Crystal & Symmetry & Functional & Bulk modulus [GPa] \\
\hline
Mg2CdZn3O6 & R3 & r²SCAN & 131 \\